| Compound | Symmetry | Case | Theory | Remark | Result |
|---|---|---|---|---|---|
| TaSi2 film grown by thermal ALD from sequential TaBr5 and SiH2Cl2 exposures, in that order, on Si-terminated TaSi2(10-12) | - | doses: 10 Pa for 2 s then 100 Pa for 10 s, with 5 s purges | a mean-field microkinetic model on r2SCAN+rVV10//rev-vdW-DF2 (worse than guessing on published processes) | this model missed its lab check; some by-products' volatility is assumed; no growth of TaSi2; that may be false, as this functional puts deposition too far uphill | net Si loading per cycle at T = 100 °C 0.00 atoms/nm²; net Ta loading per cycle at T = 100 °C 0.00 atoms/nm²; net Si loading per cycle at T = 200 °C 0.00 atoms/nm²; net Ta loading per cycle at T = 200 °C 0.00 atoms/nm²; net Si loading per cycle at T = 300 °C 0.00 atoms/nm²; net Ta loading per cycle at T = 300 °C 0.00 atoms/nm² |
| amorphous In-Ga-Zn oxide (In:Ga:Zn = 10:1:1) | - | O atom (bonded to 3 In and 1 Ga at 1.95 to 2.42 Å), defect-free, quenched sample 2 | r2SCAN with semicore states | such values missed their lab check; a learned potential made the glass | NQCC C_Q for ¹⁷O -1.94 MHz |
| 4-layer stack of H-MoTe2 in AbA BcB CbC AcA stacking | - | stacking sequence read from the bottom up, capital letters denote anions | optB86b-vdW | not checked against measurements | lattice constant a (taken from the isolated layer and kept fixed) 3.518 Å; interlayer adhesion energy per interface 25.31 meV Å⁻²; ΔV (top vacuum − bottom vacuum) 0.0 mV; out-of-plane dipole moment per unit area P_2D (positive upward) 0.000 pC/m |
| monoclinic indium gallium zinc oxide (InGaZnO4) | P2/m, monoclinic | Si_Ga–Zn_Ga, Ga and Zn ordered in rows, charge 0, C1 symmetry, atom: the defect's Si, with 4 O as neighbours | DFT (r2SCAN) | - | largest eigenvalue of the on-site force-constant matrix (all other atoms held fixed) 46.6 eV/Å²; intermediate principal value of the onsite force-constant tensor Φii (all other atoms clamped) 41.1 eV/Å²; self-force constant along the softest principal axis with the rest of the lattice frozen 29.5 eV/Å² |